Relaxed structures from a DFT study of an Al vacancy near the interface of pseudomorphic Al0.5Ga0.5N on GaN(0001)

They can include metastable forms and reference structures, such as a clean host or a free molecule. Learned potentials proposed many of the starting structures, and made any amorphous part.

A periodic cell (Al39Ga120N160, charge +4, net moment 1 μB), relaxed in r2SCAN:
319
Lattice="12.7344 0 0 0 11.0283 0 0 0 25.6158" pbc="T T T"
N 0.015 1.85 0.712
N 3.187 1.851 0.654
N 6.372 1.851 0.738
N 9.555 1.851 0.689
N 1.597 4.609 0.68
N 4.778 4.609 0.73
N 7.962 4.608 0.69
N 11.149 4.611 0.734
N 0.003 7.37 0.688
N 3.187 7.372 0.736
N 6.369 7.366 0.69
N 9.557 7.367 0.731
N 1.598 10.136 0.711
N 4.777 10.125 0.687
N 7.965 10.124 0.733
N 11.146 10.123 0.685
Ga 1.605 0.94 1.368
Ga 4.77 0.931 1.361
Ga 7.974 0.933 1.378
Ga 11.145 0.929 1.357
Ga 0.011 3.692 1.367
Ga 3.181 3.685 1.357
Ga 6.378 3.697 1.377
Ga 9.55 3.687 1.364
Ga 1.588 6.445 1.363
Ga 7.959 6.444 1.362
Ga 4.784 6.452 1.375
Ga 11.152 6.452 1.374
Ga 0 9.205 1.358
Ga 3.188 9.211 1.373
Ga 6.368 9.2 1.365
Ga 9.562 9.205 1.374
N 1.598 0.93 3.307
N 4.772 0.928 3.302
N 7.963 0.929 3.315
N 11.147 0.928 3.302
N 0.005 3.683 3.307
N 3.183 3.68 3.3
N 6.37 3.686 3.314
N 9.552 3.683 3.307
N 1.592 6.439 3.306
N 4.777 6.442 3.313
N 7.959 6.441 3.306
N 11.148 6.443 3.314
N 0.004 9.2 3.302
N 3.185 9.202 3.311
N 6.365 9.199 3.307
N 9.556 9.201 3.313
Ga 0.003 1.846 3.949
Ga 6.367 1.845 3.949
Ga 4.774 4.602 3.949
Ga 11.146 4.602 3.948
Ga 3.184 7.361 3.948
Ga 9.552 7.359 3.948
Ga 7.961 10.116 3.949
Ga 3.186 1.847 3.956
Ga 9.556 1.846 3.952
Ga 1.594 4.601 3.951
Ga 7.962 4.604 3.951
Ga 0.003 7.363 3.951
Ga 6.37 7.36 3.951
Ga 1.593 10.119 3.951
Ga 4.777 10.119 3.953
Ga 11.148 10.119 3.951
N 0.003 1.839 5.903
N 3.182 1.839 5.906
N 6.365 1.839 5.901
N 9.553 1.839 5.902
N 1.593 4.595 5.904
N 4.772 4.596 5.901
N 7.959 4.597 5.9
N 11.145 4.596 5.9
N 0.001 7.357 5.902
N 3.183 7.356 5.901
N 6.367 7.354 5.9
N 9.551 7.354 5.899
N 1.592 10.114 5.904
N 4.774 10.113 5.905
N 7.959 10.111 5.899
N 11.145 10.113 5.904
Ga 1.591 0.921 6.54
Ga 4.774 0.922 6.537
Ga 7.958 0.92 6.529
Ga 11.145 0.922 6.535
Ga -0.001 3.676 6.535
Ga 3.183 3.676 6.537
Ga 6.367 3.678 6.529
Ga 9.551 3.678 6.529
Ga 1.592 6.435 6.529
Ga 4.774 6.434 6.529
Ga 7.959 6.435 6.53
Ga 11.142 6.435 6.529
Ga 0.002 9.193 6.535
Ga 3.181 9.192 6.536
Ga 6.367 9.191 6.529
Ga 9.55 9.191 6.528
N 1.589 0.915 8.509
N 4.769 0.917 8.5
N 7.956 0.914 8.489
N 11.145 0.917 8.498
N 3.181 3.667 8.5
N 6.365 3.672 8.489
N 9.547 3.673 8.487
N 12.732 3.668 8.501
N 1.59 6.427 8.488
N 4.772 6.428 8.489
N 7.956 6.429 8.487
N 11.14 6.429 8.49
N 0.002 9.187 8.499
N 3.177 9.186 8.502
N 6.365 9.184 8.487
N 9.548 9.185 8.488
Ga 3.18 1.832 9.125
Ga 6.367 1.836 9.11
Ga 9.546 1.837 9.105
Ga 12.733 1.832 9.126
Ga 1.59 4.592 9.109
Ga 4.775 4.59 9.111
Ga 7.957 4.592 9.109
Ga 11.135 4.591 9.11
Ga 3.181 7.341 9.111
Ga 6.366 7.346 9.109
Ga 9.546 7.346 9.109
Ga 12.733 7.343 9.107
Ga 1.588 10.106 9.125
Ga 4.778 10.103 9.107
Ga 7.955 10.103 9.108
Ga 11.138 10.103 9.106
N 0 1.825 11.122
N 3.175 1.825 11.119
N 6.363 1.831 11.078
N 9.546 1.832 11.07
N 1.59 4.589 11.077
N 4.771 4.583 11.079
N 7.954 4.586 11.075
N 11.132 4.584 11.079
N 3.178 7.332 11.082
N 6.364 7.339 11.075
N 9.541 7.34 11.077
N 12.732 7.337 11.074
N 1.585 10.104 11.121
N 4.779 10.096 11.073
N 7.952 10.098 11.076
N 11.136 10.098 11.072
Ga 1.589 0.909 11.713
Ga 4.787 0.899 11.688
Ga 7.956 0.907 11.682
Ga 11.119 0.901 11.684
Ga 3.18 3.681 11.694
Ga 6.364 3.669 11.691
Ga 9.539 3.666 11.697
Ga 12.729 3.686 11.681
Ga 1.585 6.422 11.703
Ga 4.778 6.419 11.692
Ga 7.952 6.42 11.7
Ga 11.132 6.424 11.685
Ga 3.196 9.168 11.674
Ga 6.368 9.171 11.696
Ga 9.541 9.177 11.685
Ga 12.712 9.167 11.684
N 7.986 0.918 13.65
N 3.228 9.171 13.645
N 4.763 0.877 13.671
N 11.084 0.882 13.671
N 9.509 3.644 13.681
N 0.022 3.708 13.658
N 3.151 3.66 13.68
N 6.387 3.683 13.665
N 1.556 6.397 13.693
N 4.806 6.425 13.667
N 7.922 6.399 13.681
N 11.159 6.439 13.654
N 6.337 9.148 13.677
N 12.679 9.139 13.671
N 9.573 9.194 13.652
N 1.616 0.919 13.856
Ga 6.383 1.828 14.244
Al 9.527 1.828 14.238
Al 3.261 1.863 14.191
Ga 12.639 1.877 14.191
Al 7.95 4.585 14.245
Al 6.367 7.332 14.247
Ga 9.537 7.341 14.25
Al 12.718 7.319 14.239
Ga 1.588 9.985 14.184
Al 4.787 10.082 14.229
Ga 7.953 10.092 14.248
Al 11.124 10.089 14.235
Al 1.593 4.583 14.254
Ga 4.775 4.582 14.271
Ga 11.116 4.597 14.25
Ga 3.19 7.316 14.254
Al 1.583 0.894 16.064
N 3.187 1.803 16.134
N 9.514 1.806 16.148
N 4.74 10.061 16.135
N 11.106 10.078 16.148
N 6.4 1.843 16.217
N 0.009 1.853 16.221
N 1.567 4.544 16.185
N 7.911 4.561 16.156
N 11.162 4.601 16.226
N 3.21 7.346 16.234
N 6.321 7.302 16.157
N 12.695 7.313 16.151
N 9.569 7.359 16.224
N 1.616 10.081 16.214
N 7.98 10.109 16.224
N 4.767 4.568 16.278
Ga 4.783 0.883 16.729
Ga 11.12 0.897 16.749
Al 3.195 9.17 16.749
Ga 12.709 9.166 16.746
Al 7.959 0.901 16.764
Ga 3.154 3.603 16.801
Al 6.365 3.658 16.78
Ga 9.529 3.661 16.769
Al 12.721 3.674 16.761
Ga 1.581 6.418 16.767
Al 4.771 6.406 16.782
Ga 7.947 6.413 16.779
Al 11.127 6.425 16.765
Ga 6.363 9.156 16.768
Al 9.543 9.177 16.773
N 5.009 0.738 18.653
N 8.005 0.92 18.671
N 11.102 0.897 18.732
N 9.507 3.649 18.747
N 0.008 3.725 18.675
N 6.395 3.684 18.694
N 1.553 6.418 18.748
N 4.801 6.408 18.693
N 11.156 6.461 18.67
N 6.348 9.129 18.744
N 3.232 9.185 18.667
N 9.59 9.213 18.677
N 12.69 9.165 18.73
N 7.928 6.401 18.75
N 3.098 3.541 18.918
Al 9.506 1.84 19.315
Ga 6.429 1.856 19.322
Al 7.957 4.596 19.327
Ga 11.076 4.649 19.329
Ga 3.21 7.292 19.336
Al 6.377 7.321 19.32
Al 12.691 7.321 19.317
Ga 9.537 7.366 19.324
Al 4.802 10.027 19.327
Ga 7.967 10.097 19.316
Al 11.122 10.104 19.326
Ga 12.433 2.033 19.412
Ga 4.844 4.593 19.389
Al 1.491 4.655 19.368
Ga 1.607 9.754 19.4
N 2.74 2.322 19.525
N 2.865 2.175 20.783
N 9.526 1.837 21.203
N 1.518 4.648 21.23
N 7.925 4.581 21.216
N 6.339 7.339 21.211
N 12.689 7.369 21.203
N 4.742 10.095 21.207
N 11.103 10.11 21.208
N 1.635 10.161 21.239
N 6.424 1.88 21.279
N 12.731 1.892 21.266
N 11.165 4.638 21.279
N 4.836 4.658 21.314
N 3.216 7.4 21.285
N 9.578 7.385 21.281
N 7.992 10.143 21.279
Al 1.526 0.933 21.789
Al 8.015 0.928 21.877
Ga 11.096 0.909 21.898
Al 6.393 3.708 21.902
Ga 9.539 3.691 21.883
Al 12.718 3.741 21.903
Ga 3.176 3.862 21.883
Ga 7.961 6.432 21.878
Ga 1.563 6.498 21.895
Al 4.798 6.483 21.894
Al 11.134 6.461 21.877
Al 3.208 9.206 21.896
Ga 6.412 9.153 21.883
Al 9.552 9.198 21.872
Ga 12.679 9.197 21.891
Ga 5.061 0.769 21.956
N 1.658 0.978 23.654
N 4.75 0.917 23.8
N 11.119 0.918 23.821
N 8.003 0.958 23.754
N 0.036 3.719 23.762
N 3.152 3.676 23.786
N 6.411 3.715 23.77
N 9.522 3.673 23.822
N 1.559 6.439 23.825
N 7.928 6.431 23.821
N 4.812 6.478 23.767
N 11.185 6.476 23.756
N 3.221 9.233 23.756
N 6.336 9.189 23.817
N 9.593 9.231 23.753
N 12.711 9.199 23.814
Ga 0.015 1.866 24.399
Al 3.182 1.864 24.391
Ga 6.409 1.879 24.438
Al 9.556 1.859 24.427
Al 1.583 4.619 24.421
Ga 4.796 4.624 24.421
Al 7.967 4.617 24.426
Ga 11.143 4.624 24.421
Ga 3.19 7.371 24.427
Al 6.373 7.364 24.427
Ga 9.56 7.374 24.414
Al 12.731 7.37 24.427
Ga 1.605 10.143 24.398
Al 4.774 10.1 24.436
Ga 7.976 10.128 24.419
Al 11.139 10.124 24.424

A periodic cell (Al39Ga120N160, charge +3), relaxed in r2SCAN:
319
Lattice="12.7344 0 0 0 11.0283 0 0 0 25.6158" pbc="T T T"
N 0.015 1.852 0.711
N 3.187 1.852 0.65
N 6.372 1.851 0.729
N 9.555 1.851 0.686
N 1.597 4.61 0.679
N 4.778 4.61 0.726
N 7.962 4.608 0.688
N 11.149 4.612 0.733
N 0.003 7.371 0.686
N 3.188 7.373 0.733
N 6.369 7.367 0.686
N 9.557 7.368 0.729
N 1.599 10.137 0.707
N 4.777 10.127 0.678
N 7.965 10.124 0.728
N 11.146 10.123 0.683
Ga 3.182 3.686 1.35
Ga 1.606 0.941 1.362
Ga 4.771 0.932 1.351
Ga 7.972 0.933 1.369
Ga 11.145 0.93 1.351
Ga 0.011 3.693 1.361
Ga 6.377 3.696 1.367
Ga 9.55 3.688 1.358
Ga 1.589 6.446 1.357
Ga 7.958 6.445 1.355
Ga 4.784 6.453 1.367
Ga 11.152 6.454 1.369
Ga 0.001 9.207 1.352
Ga 3.19 9.213 1.364
Ga 6.367 9.201 1.355
Ga 9.561 9.207 1.367
N 1.598 0.931 3.303
N 4.773 0.928 3.297
N 7.963 0.929 3.31
N 11.147 0.928 3.299
N 0.006 3.684 3.305
N 3.183 3.681 3.296
N 6.37 3.686 3.308
N 9.552 3.684 3.304
N 1.592 6.44 3.303
N 4.778 6.442 3.309
N 7.96 6.442 3.302
N 11.148 6.444 3.311
N 0.004 9.201 3.299
N 3.185 9.203 3.306
N 6.366 9.2 3.301
N 9.556 9.201 3.31
Ga 0.003 1.846 3.945
Ga 6.368 1.846 3.943
Ga 9.556 1.847 3.947
Ga 1.595 4.602 3.947
Ga 4.775 4.602 3.943
Ga 7.962 4.604 3.946
Ga 11.146 4.603 3.944
Ga 0.004 7.363 3.948
Ga 3.184 7.362 3.943
Ga 6.37 7.361 3.946
Ga 9.552 7.36 3.944
Ga 1.594 10.12 3.947
Ga 4.777 10.119 3.948
Ga 7.96 10.117 3.943
Ga 11.148 10.12 3.947
Ga 3.186 1.847 3.95
N 0.003 1.84 5.899
N 3.183 1.84 5.902
N 6.365 1.839 5.896
N 9.554 1.84 5.899
N 1.593 4.596 5.9
N 4.773 4.596 5.896
N 7.959 4.597 5.896
N 11.145 4.596 5.897
N 0.001 7.357 5.9
N 3.183 7.357 5.896
N 6.367 7.354 5.896
N 9.551 7.354 5.896
N 1.592 10.114 5.9
N 4.774 10.113 5.9
N 7.959 10.111 5.895
N 11.146 10.113 5.901
Ga 1.592 0.921 6.538
Ga 4.775 0.922 6.534
Ga 7.959 0.92 6.527
Ga 11.145 0.922 6.534
Ga 0 3.676 6.534
Ga 3.184 3.677 6.535
Ga 6.367 3.678 6.527
Ga 9.551 3.679 6.528
Ga 1.593 6.435 6.528
Ga 4.775 6.435 6.527
Ga 7.959 6.435 6.529
Ga 11.142 6.435 6.528
Ga 0.002 9.193 6.534
Ga 3.182 9.193 6.534
Ga 6.368 9.191 6.527
Ga 9.55 9.192 6.527
N 1.59 0.915 8.504
N 4.77 0.917 8.495
N 7.957 0.915 8.485
N 11.145 0.918 8.496
N 3.182 3.667 8.496
N 6.365 3.673 8.485
N 9.548 3.674 8.485
N 12.732 3.668 8.499
N 1.591 6.428 8.486
N 4.773 6.428 8.486
N 7.956 6.429 8.485
N 11.14 6.429 8.488
N 0.002 9.188 8.496
N 3.178 9.186 8.498
N 6.366 9.185 8.483
N 9.548 9.186 8.486
Ga 0 1.832 9.129
Ga 3.181 1.832 9.127
Ga 6.367 1.836 9.111
Ga 9.547 1.836 9.107
Ga 1.592 4.592 9.112
Ga 4.775 4.59 9.113
Ga 7.957 4.592 9.111
Ga 11.136 4.591 9.112
Ga -0.001 7.344 9.11
Ga 3.182 7.342 9.113
Ga 6.366 7.347 9.111
Ga 9.546 7.347 9.112
Ga 1.589 10.107 9.127
Ga 4.778 10.103 9.109
Ga 7.955 10.104 9.111
Ga 11.138 10.104 9.108
N 0.002 1.824 11.119
N 3.176 1.825 11.111
N 6.364 1.831 11.074
N 9.546 1.832 11.069
N 1.591 4.589 11.076
N 4.771 4.582 11.077
N 7.955 4.586 11.074
N 11.133 4.584 11.079
N -0.001 7.337 11.074
N 3.179 7.333 11.081
N 6.364 7.34 11.073
N 9.542 7.34 11.077
N 1.586 10.104 11.116
N 4.779 10.097 11.069
N 7.952 10.098 11.074
N 11.136 10.098 11.072
Ga 1.592 0.909 11.725
Ga 4.787 0.9 11.695
Ga 7.954 0.908 11.69
Ga 11.121 0.902 11.69
Ga 3.182 3.678 11.7
Ga 6.364 3.667 11.699
Ga 9.539 3.666 11.702
Ga 12.73 3.684 11.688
Ga 1.587 6.421 11.709
Ga 4.778 6.418 11.698
Ga 7.951 6.42 11.706
Ga 11.133 6.424 11.691
Ga 3.197 9.169 11.68
Ga 6.367 9.173 11.704
Ga 9.54 9.178 11.691
Ga 12.715 9.169 11.69
N 7.985 0.918 13.649
N 3.228 9.173 13.645
N 4.763 0.877 13.664
N 11.087 0.882 13.672
N 9.509 3.644 13.681
N 0.024 3.705 13.66
N 3.153 3.656 13.679
N 6.387 3.682 13.664
N 1.557 6.395 13.694
N 4.807 6.424 13.668
N 7.922 6.399 13.681
N 11.16 6.439 13.655
N 6.336 9.149 13.677
N 12.682 9.14 13.673
N 9.573 9.194 13.654
N 1.619 0.919 13.832
Al 9.526 1.826 14.245
Al 3.266 1.858 14.211
Ga 12.649 1.871 14.2
Al 12.72 7.319 14.245
Ga 1.591 9.993 14.194
Al 4.787 10.089 14.247
Al 11.124 10.089 14.241
Ga 6.378 1.824 14.267
Al 1.598 4.58 14.263
Ga 4.775 4.578 14.283
Al 7.948 4.583 14.253
Ga 11.118 4.595 14.257
Ga 3.192 7.319 14.262
Al 6.365 7.334 14.256
Ga 9.536 7.341 14.258
Ga 7.95 10.094 14.26
Al 1.595 0.897 16.105
N 3.191 1.8 16.132
N 9.516 1.805 16.149
N 4.738 10.061 16.136
N 6.401 1.843 16.218
N 0.013 1.851 16.225
N 1.57 4.542 16.19
N 7.912 4.56 16.158
N 11.163 4.601 16.228
N 3.21 7.344 16.235
N 6.321 7.301 16.16
N 12.697 7.313 16.154
N 9.57 7.358 16.227
N 1.617 10.082 16.217
N 7.98 10.108 16.227
N 11.106 10.078 16.151
N 4.766 4.565 16.281
Ga 4.79 0.876 16.847
Al 7.953 0.903 16.782
Ga 11.119 0.898 16.758
Ga 3.157 3.586 16.821
Al 6.365 3.648 16.792
Ga 9.527 3.659 16.776
Al 12.725 3.676 16.768
Ga 1.585 6.416 16.776
Al 4.773 6.401 16.791
Ga 7.944 6.412 16.789
Al 11.128 6.426 16.771
Al 3.205 9.172 16.758
Ga 6.353 9.162 16.789
Al 9.54 9.178 16.781
Ga 12.711 9.166 16.754
N 4.886 0.799 18.717
N 8.02 0.923 18.678
N 11.113 0.899 18.736
N 0.007 3.729 18.68
N 6.398 3.675 18.698
N 4.802 6.397 18.699
N 11.16 6.463 18.675
N 3.242 9.178 18.669
N 9.593 9.211 18.681
N 12.697 9.169 18.735
N 9.512 3.65 18.75
N 1.555 6.419 18.754
N 7.93 6.394 18.757
N 6.347 9.115 18.755
N 3.085 3.542 18.932
Ga 6.354 1.8 19.288
Al 9.503 1.838 19.318
Al 7.949 4.583 19.327
Ga 11.077 4.649 19.331
Ga 3.221 7.301 19.335
Al 6.374 7.322 19.322
Al 12.697 7.325 19.319
Ga 9.534 7.367 19.325
Al 4.811 10.116 19.297
Ga 7.954 10.105 19.308
Al 11.123 10.105 19.328
Ga 12.448 2.032 19.413
Ga 4.84 4.571 19.384
Al 1.497 4.654 19.372
Ga 1.625 9.763 19.395
N 2.713 2.315 19.546
N 2.842 2.18 20.808
N 9.528 1.839 21.208
N 7.927 4.581 21.22
N 1.514 4.655 21.238
N 6.341 7.334 21.216
N 12.689 7.373 21.206
N 4.75 10.088 21.208
N 11.104 10.111 21.211
N 1.637 10.166 21.239
N 6.428 1.88 21.278
N 12.723 1.895 21.273
N 11.164 4.641 21.283
N 4.836 4.656 21.316
N 3.216 7.399 21.289
N 9.578 7.386 21.284
N 7.993 10.143 21.28
Al 1.53 0.944 21.783
Ga 5.048 0.779 21.921
Al 8.006 0.931 21.865
Ga 11.094 0.912 21.895
Al 6.392 3.698 21.89
Ga 9.538 3.69 21.879
Al 12.718 3.743 21.902
Ga 3.177 3.859 21.878
Ga 7.96 6.431 21.874
Ga 1.565 6.501 21.892
Al 4.798 6.479 21.888
Al 11.135 6.464 21.875
Al 3.217 9.21 21.885
Ga 6.404 9.158 21.869
Al 9.549 9.2 21.867
Ga 12.685 9.203 21.885
N 1.655 0.98 23.655
N 4.746 0.92 23.786
N 11.119 0.918 23.823
N 8.005 0.958 23.752
N 0.036 3.721 23.764
N 3.151 3.678 23.788
N 6.411 3.716 23.767
N 9.523 3.674 23.823
N 1.559 6.442 23.826
N 7.93 6.431 23.822
N 4.812 6.479 23.766
N 11.186 6.478 23.757
N 3.22 9.235 23.752
N 6.337 9.188 23.815
N 9.594 9.231 23.753
N 12.711 9.201 23.813
Ga 0.015 1.866 24.393
Al 3.185 1.864 24.382
Ga 6.404 1.876 24.42
Al 9.554 1.859 24.42
Al 1.585 4.621 24.415
Ga 4.796 4.624 24.412
Al 7.966 4.616 24.419
Ga 11.143 4.625 24.416
Ga 3.192 7.374 24.418
Al 6.373 7.366 24.419
Ga 9.559 7.375 24.408
Al 12.732 7.373 24.421
Ga 1.607 10.145 24.389
Al 4.776 10.106 24.42
Ga 7.974 10.129 24.408
Al 11.139 10.125 24.419

A periodic cell (Al39Ga120N160, charge +1, net moment 2 μB), relaxed in r2SCAN:
319
Lattice="12.7344 0 0 0 11.0283 0 0 0 25.6158" pbc="T T T"
N 3.161 1.828 0.66
N 6.34 1.827 0.701
N 9.523 1.828 0.677
N 12.715 1.829 0.726
N 1.577 4.582 0.666
N 4.753 4.582 0.7
N 7.933 4.584 0.672
N 11.123 4.587 0.73
N 3.169 7.345 0.722
N 6.345 7.345 0.672
N 9.533 7.345 0.727
N 12.716 7.34 0.686
N 1.576 10.102 0.723
N 4.754 10.108 0.661
N 7.94 10.103 0.717
N 11.121 10.099 0.687
Ga 4.747 0.909 1.337
Ga 7.938 0.915 1.347
Ga 11.113 0.908 1.343
Ga 3.161 3.663 1.337
Ga 6.349 3.668 1.341
Ga 9.522 3.665 1.341
Ga 1.572 6.419 1.34
Ga 4.764 6.423 1.344
Ga 7.933 6.421 1.338
Ga 3.174 9.186 1.35
Ga 6.341 9.181 1.334
Ga 12.711 9.178 1.345
Ga 1.578 0.914 1.352
Ga 12.723 3.673 1.351
Ga 11.129 6.428 1.359
Ga 9.534 9.185 1.355
N 1.583 0.916 3.301
N 4.761 0.914 3.291
N 7.946 0.916 3.299
N 11.129 0.914 3.298
N 3.171 3.669 3.291
N 6.356 3.671 3.294
N 9.537 3.67 3.296
N 12.727 3.673 3.302
N 1.581 6.426 3.296
N 4.767 6.427 3.297
N 7.945 6.427 3.294
N 11.133 6.43 3.308
N 3.176 9.187 3.3
N 6.352 9.185 3.291
N 9.54 9.188 3.306
N 12.723 9.185 3.299
Ga 3.174 1.834 3.941
Ga 6.354 1.834 3.935
Ga 9.539 1.834 3.939
Ga 12.723 1.834 3.937
Ga 1.584 4.591 3.941
Ga 4.764 4.589 3.934
Ga 7.947 4.59 3.937
Ga 11.132 4.59 3.937
Ga 3.174 7.346 3.934
Ga 6.357 7.348 3.936
Ga 9.539 7.347 3.938
Ga 12.727 7.348 3.942
Ga 1.582 10.104 3.937
Ga 4.766 10.106 3.939
Ga 7.946 10.105 3.935
Ga 11.133 10.106 3.941
N 3.182 1.838 5.895
N 6.364 1.837 5.891
N 9.549 1.837 5.895
N 12.733 1.837 5.894
N 1.591 4.594 5.896
N 4.772 4.594 5.891
N 7.956 4.594 5.893
N 11.141 4.593 5.894
N 0 7.352 5.897
N 3.182 7.352 5.892
N 6.364 7.352 5.892
N 9.548 7.351 5.894
N 1.591 10.109 5.894
N 4.773 10.109 5.894
N 7.956 10.109 5.892
N 11.142 10.109 5.897
Ga 1.59 0.918 6.533
Ga 4.774 0.919 6.532
Ga 7.957 0.918 6.53
Ga 11.142 0.919 6.532
Ga -0.001 3.675 6.532
Ga 3.183 3.676 6.532
Ga 6.364 3.675 6.53
Ga 9.55 3.676 6.529
Ga 1.592 6.433 6.533
Ga 4.773 6.433 6.53
Ga 7.957 6.433 6.528
Ga 11.142 6.432 6.53
Ga 0 9.191 6.533
Ga 3.182 9.19 6.532
Ga 6.365 9.191 6.53
Ga 9.549 9.19 6.53
N 1.6 0.922 8.492
N 4.781 0.922 8.489
N 7.966 0.922 8.49
N 11.152 0.923 8.489
N 0.008 3.678 8.493
N 3.19 3.678 8.489
N 6.372 3.679 8.489
N 9.559 3.679 8.486
N 1.599 6.436 8.491
N 4.78 6.436 8.491
N 7.965 6.437 8.485
N 11.15 6.436 8.49
N 0.009 9.195 8.491
N 3.189 9.195 8.492
N 6.373 9.195 8.487
N 9.558 9.195 8.49
Ga 0.009 1.84 9.128
Ga 3.192 1.842 9.125
Ga 6.373 1.84 9.123
Ga 9.562 1.841 9.121
Ga 1.601 4.598 9.126
Ga 4.78 4.598 9.124
Ga 7.967 4.599 9.116
Ga 11.15 4.598 9.123
Ga 0.009 7.358 9.123
Ga 3.189 7.358 9.126
Ga 6.375 7.357 9.119
Ga 9.557 7.355 9.12
Ga 1.6 10.114 9.131
Ga 4.783 10.114 9.124
Ga 7.965 10.112 9.123
Ga 11.153 10.114 9.123
N 0.021 1.841 11.092
N 3.203 1.846 11.084
N 6.38 1.841 11.084
N 9.574 1.844 11.08
N 1.61 4.602 11.087
N 4.785 4.6 11.087
N 7.977 4.602 11.074
N 11.159 4.6 11.085
N 0.018 7.365 11.083
N 3.194 7.365 11.09
N 6.383 7.362 11.077
N 9.565 7.357 11.081
N 1.608 10.121 11.097
N 4.79 10.118 11.085
N 7.972 10.114 11.085
N 11.164 10.119 11.084
Ga 1.617 0.931 11.729
Ga 4.789 0.926 11.725
Ga 7.979 0.927 11.706
Ga 11.164 0.926 11.726
Ga 0.017 3.68 11.715
Ga 3.198 3.677 11.73
Ga 6.385 3.683 11.703
Ga 9.566 3.682 11.715
Ga 1.605 6.441 11.72
Ga 4.79 6.444 11.704
Ga 7.973 6.439 11.712
Ga 11.161 6.442 11.707
Ga 0.019 9.2 11.728
Ga 3.2 9.204 11.726
Ga 6.379 9.198 11.72
Ga 9.57 9.198 11.706
N 4.771 0.913 13.698
N 8.02 0.947 13.664
N 11.15 0.914 13.703
N 1.665 0.957 13.698
N 0.053 3.696 13.676
N 3.176 3.659 13.708
N 6.423 3.702 13.658
N 9.544 3.668 13.685
N 1.582 6.428 13.691
N 7.949 6.425 13.681
N 4.825 6.467 13.659
N 11.199 6.463 13.665
N 0.003 9.192 13.706
N 3.236 9.231 13.694
N 6.355 9.187 13.695
N 9.611 9.219 13.663
Ga 0.042 1.847 14.308
Al 3.232 1.845 14.312
Ga 6.395 1.846 14.275
Al 9.582 1.85 14.261
Al 1.611 4.607 14.265
Ga 4.804 4.611 14.265
Al 7.983 4.604 14.256
Ga 11.166 4.606 14.275
Al 0.023 7.367 14.268
Ga 3.205 7.366 14.279
Al 6.389 7.362 14.256
Ga 9.573 7.362 14.271
Ga 1.618 10.138 14.312
Al 4.803 10.133 14.288
Ga 7.988 10.118 14.268
Al 11.169 10.121 14.271
N 3.238 1.828 16.248
N 9.562 1.828 16.16
N 6.446 1.866 16.232
N 1.572 4.592 16.156
N 4.841 4.634 16.217
N 7.953 4.584 16.154
N 11.195 4.623 16.239
N 6.36 7.34 16.153
N 3.231 7.389 16.245
N 9.6 7.377 16.233
N 12.721 7.358 16.168
N 4.778 10.115 16.201
N 8.021 10.131 16.23
N 11.138 10.103 16.171
N 0.096 1.858 16.299
N 1.653 10.181 16.306
Al 8.008 0.925 16.782
Ga 11.17 0.923 16.808
Al 0.026 3.698 16.805
Ga 3.21 3.704 16.792
Al 6.396 3.69 16.776
Ga 9.565 3.681 16.796
Ga 1.599 6.444 16.801
Al 4.803 6.449 16.789
Ga 7.973 6.432 16.793
Al 11.165 6.449 16.794
Ga 0.017 9.208 16.813
Al 3.214 9.211 16.803
Ga 6.401 9.184 16.785
Al 9.582 9.197 16.794
Al 1.688 0.976 16.881
Ga 4.864 0.926 16.956
N 8.02 0.928 18.675
N 0.025 3.713 18.703
N 6.399 3.669 18.674
N 3.148 3.98 18.678
N 4.835 6.481 18.685
N 11.181 6.467 18.691
N 3.24 9.233 18.701
N 9.607 9.208 18.692
N 11.126 0.908 18.773
N 9.524 3.656 18.758
N 7.938 6.397 18.757
N 1.542 6.467 18.764
N 6.383 9.148 18.75
N 12.722 9.209 18.779
N 1.732 1.009 18.933
Ga 6.314 1.766 19.217
Al 9.539 1.841 19.328
Al 1.542 4.649 19.336
Ga 4.821 4.617 19.318
Al 7.953 4.57 19.321
Ga 11.132 4.619 19.334
Ga 3.201 7.34 19.327
Al 6.389 7.334 19.328
Ga 9.557 7.353 19.331
Al 12.716 7.374 19.337
Al 4.827 10.02 19.306
Ga 7.995 10.113 19.32
Al 11.142 10.114 19.344
Ga 12.679 1.902 19.387
Ga 1.626 10.07 19.399
N 2.722 1.817 19.596
N 2.939 1.73 20.997
N 6.329 1.828 21.212
N 9.472 1.812 21.217
N 1.51 4.572 21.218
N 7.895 4.558 21.211
N 6.315 7.318 21.218
N 12.671 7.318 21.227
N 4.716 10.076 21.175
N 11.082 10.08 21.232
N 12.695 1.853 21.322
N 4.779 4.589 21.274
N 11.143 4.608 21.295
N 3.2 7.356 21.286
N 9.561 7.361 21.293
N 1.585 10.077 21.331
N 7.972 10.116 21.281
Ga 4.735 0.882 21.787
Al 7.92 0.909 21.836
Ga 3.127 3.68 21.791
Al 6.342 3.655 21.831
Al 1.462 0.849 21.88
Ga 11.066 0.899 21.883
Ga 9.512 3.663 21.865
Al 12.697 3.68 21.883
Ga 1.559 6.429 21.869
Al 4.763 6.42 21.859
Ga 7.933 6.41 21.863
Al 11.119 6.425 21.872
Al 3.167 9.167 21.871
Ga 6.355 9.167 21.857
Al 9.531 9.18 21.869
Ga 12.677 9.151 21.89
N 1.593 0.926 23.744
N 4.684 0.894 23.743
N 7.954 0.933 23.732
N 6.378 3.676 23.726
N 4.789 6.436 23.748
N 11.072 0.887 23.831
N 3.118 3.621 23.753
N 9.489 3.646 23.818
N 0.005 3.689 23.766
N 1.537 6.402 23.819
N 7.9 6.401 23.816
N 11.154 6.445 23.762
N 3.2 9.196 23.753
N 6.303 9.163 23.805
N 9.559 9.201 23.759
N 12.671 9.157 23.836
Al 3.143 1.823 24.385
Ga 6.333 1.83 24.368
Al 9.509 1.828 24.399
Ga 12.701 1.836 24.4
Al 1.565 4.578 24.386
Ga 4.755 4.574 24.364
Al 7.927 4.58 24.392
Ga 11.116 4.591 24.401
Ga 3.171 7.338 24.394
Al 6.341 7.338 24.394
Ga 9.53 7.345 24.397
Al 12.707 7.335 24.411
Ga 1.574 10.091 24.397
Al 4.745 10.1 24.383
Ga 7.938 10.106 24.387
Al 11.109 10.095 24.413
